DFT results

RPBE//rev-vdW-DF2 gives the reaction Ru(CH2CHCH2)2(cod)* + O* → Ru(cyclo[CCH2CH2CHCHCH2CH2CH])(CH2CHCH2)2* + OH* on Ru(0001) precovered with 7.5 O per nm² (1.59 nm² cell, cod: 1,5-cyclooctadiene) (remark: the barrier may be too high, as the path starts above the reactants' lowest state) an activation barrier from the separately adsorbed reactants of 2.72 eV.

rev-vdW-DF2 with HSE06 band edges gives Bi_P in GaP (atoms exchanged with reservoirs of the pure elements) (remark: not checked against measurements) a formation energy with Fermi level in mid gap of 1.93 eV and a most stable charge with Fermi level in mid gap of 0.00 e.

transition-state theory on r²SCAN+rVV10 predicts that the etch step (*N)2SiF2 + HF(g) → (*N)SiF3 + *NH (HF breaking the Si-N back bond; once the site has reacted with 1 HF) on (10-10) face of beta-Si₃N₄ carrying 4.5 NH₂ and 4.5 NH groups per square nanometer (simulation cell of 1.32 nm²) (remark: this method missed its lab check on barriers) has a log10 of the rate of crossing the barrier in s⁻¹ (from the gas at 1 Torr, per free site, 250 °C) of -6.6, a log10 of the rate of crossing the barrier in s⁻¹ (from the gas at 1 Torr, per free site, 600 °C) of -3.0, a log10 of the rate constant of crossing the barrier in s⁻¹ (from the adsorbed state, 25 °C) of -18.7, a log10 of the rate constant of crossing the barrier in s⁻¹ (from the adsorbed state, 250 °C) of -5.5 and a log10 of the rate constant of crossing the barrier in s⁻¹ (from the adsorbed state, 600 °C) of 1.6.

RPBE + transition-state theory with r²SCAN vibrations predicts that a vacant Si site on the Si-terminated (101) facet of MoSi₂ in the C11b structure (ideal bulk truncation, energetically most favorable termination) (remark: the same calculation in r2SCAN missed its lab check on pure metals' adatoms; this ideal face wouldn't be stable in equilibrium) has a log10 of the defect's own diffusion coefficient in cm²/s at 300 °C (along [010]) of -10.2.

DFT (r2SCAN) gives a Zn atom (bonded to 4 O; 2.41 Å from the defect) at interstitial H (charge -1; as H on metal; nearest metals Ga at 1.6 Å, Zn at 2.3 Å, Zn at 2.4 Å, Ga at 2.7 Å and Zn at 3.1 Å) in amorphous phase of In-Ga-Zn-O with 1:3:2 cation stoichiometry (remark: not checked against measurements; a learned potential made the glass; usually not the lowest form at this charge; without the cell's charged background, about 0.2 eV higher per unit of positive charge; with the core hole its sign may differ) an initial-state Zn 1s binding-energy shift (relative to its element's mean in the defect-free film) of 0.09 eV and an initial-state Zn 1s binding-energy shift (relative to the same atom without the defect) of 0.09 eV.

transition-state theory with Eckart tunneling on ωB97M-V//ωB97X-D3(BJ) gives the gas-phase ligand exchange MoCl4 + GeH4 → MoHCl3 + GeH3Cl (remark: not checked against measurements) a log10 of the reaction probability per collision (100 °C, high-pressure limit) of -18.6, a log10 of the reaction probability per collision (200 °C, high-pressure limit) of -15.4, a log10 of the reaction probability per collision (300 °C, high-pressure limit) of -13.3 and a log10 of the reaction probability per collision (400 °C, high-pressure limit) of -11.8.

r²SCAN+rVV10//rev-vdW-DF2 gives TiF₃(ads) → TiF₂(ads) + F(ads) on C54-TiSi₂(131) (Si/Ti termination, a < b < c) (remark: this method puts whole depositions too far uphill) a reaction energy (each species adsorbed separately) of 0.02 eV.

DD-r²SCAN predicts that C_O in monoclinic ZrO₂ (3-fold Zr-coordinated O site, mean distance 2.09 Å, total magnetic moment 1 μB for q = +1 and 0 μB for q = 0, metastable configuration for q = 0) (remark: one charge is never the lowest (negative U); the host also self-traps holes; such values missed their lab check) has an emission width at 0 K (hole capture at charge 0) of 0.58 eV.

r²SCAN+rVV10 gives the reaction Co(N2H4)2* + 2 Cl* → Co vacancy + CoCl2(N2H4)2(g) at a top Co atom (originally bonded to 5 Cl) on CoCl₂(10-14) (surface area of 1.49 nm² per cell) (remark: not checked against measurements; another spin state is close in energy) a desorption energy of the etch product of 3.11 eV.

r²SCAN ΔSCF on r²SCAN+rVV10 geometries predicts that a surface Hf atom (bonded to 5 O and N, and to N of the adsorbate; 1.1 Å below the adsorbate-free surface's top heavy atom) beside intact adsorbed Hf(NMe2)4 on aminated monoclinic HfO₂(001) slab with 3.8 NH₂ and 3.8 OH per nm², both in bridge sites (at a coverage of 0.95/nm²) (remark: its lab check passed, but had no case like this; the surface is metastable, as it has a lower form; its calibration, in a metal, may not carry over; at best metastable, as a reacted form is lower; less sure, as electrons probably drifted into a level that the hole pulls down; less sure for a transition metal in a compound) has a core-level Hf 4f7/2 binding energy (from the vacuum level of the adsorbate-free surface, calibrated to one measured line) of 20.71 eV.

RPBE gives N at the coincidence interface of Cu(111) with Ti(0001) (one solute atom per 0.66 nm², matched at 4:3 surface cells, rotated by 30°, Ti strained by -0.6% and -0.6%) (remark: the same calculation in r2SCAN missed its lab check; an idealized interface, with no sites tried inside the Ti; a lower, rearranged form isn't counted; the conductor would break within itself first) a Rice-Wang change in the work of separation per solute atom (negative if embrittling) (solute on the Cu fracture surface) of 3.28 eV.

r²SCAN+rVV10 gives the band of the O-H stretch of OH bonded to Si and Zr (one mode per cell) at the reacting site before the step Zr-O-H* + Hf(NMe2)4 → Zr-O-Hf(NMe2)3* + HNMe2 (earlier: ZrCl4 binds at O-H and loses Cl as HCl, then H2O replaces the grafted group's Cl with OH, releasing HCl (three times)) on α-cristobalite SiO₂(101) with a single-silanol density of 4.9 nm⁻² (in-plane cell area of 1.6 nm²) a mean length of the stretching bonds of 0.969 Å and a Cartesian force constant between the bond's two atoms (along the bond) of 46.5 eV/Å².

DD-RSH-CAM predicts that Asᵢ in rhombohedral LaAlO₃ (space group #167) (remark: a lower state may be missing; the guest may have taken a host atom's site; this method missed its lab check) has a highest stable charge of 5 e and a lowest stable charge of -3 e.

r²SCAN on HSE06 geometries gives Zn on Si's site next to interstitial Cr in diamond cubic Si (space group Fd-3m) (charge +1, spin 3/2, about C3v symmetry) (remark: may be spin-contaminated) a net spin on all the Cr atoms of 3.31 electrons, a net spin on all the Si atoms of -0.20 electrons and a net spin on all the Zn atoms of -0.11 electrons.

hybrid DFT (HSE06) predicts that Si on Al's site next to Zr on Al's site in α-Al2O3 (space group R-3c) (charge +1, spin 1/2, about C1 symmetry, nucleus: Al with 6 O at 1.84 to 1.98 Å, 3.66 Å from the atom with the most spin) (remark: this charge is never the stable one) has a net spin on the atom (in its Voronoi cell) of 0.002 electrons, a net s spin on the atom (in its PAW sphere) of 0.001 electrons and a net p spin on the atom (in its PAW sphere) of 0.001 electrons.

dielectric-dependent range-separated hybrid r²SCAN predicts that Hf_Mo–H_ad complex in free-standing monolayer 2H-MoTe₂ (remark: a charge is only barely stable) has a most stable charge with Fermi level in mid gap of -1 e, a highest stable charge of 1 e and a lowest stable charge of -1 e.